First-principles data

Calculations on the Si⁰–Si²⁺–O diffusion pathway for boron in the +1 charge state at the interface between (001) silicon and SiO$_{2}$ (model A, entry 47: Si–Si = 2.36 Å, Si–O–Si = 147°) with HSE06 (CP2K, on relaxed structures, auxiliary basis: admm-tz2p, mesh: 1) yield a formation energy E$_{f}$ with respect to the atom in crystalline silicon and a host of the same charge of 1.83 eV.